1. CsLi2OsBr8 [P-1]: r2SCAN+rVV10 energy above hull 49 meV/atom, cohesive energy 3.05 eV/atom, density 4.60 g/cm³, formation energy with spin-orbit coupling -1.010 eV/atom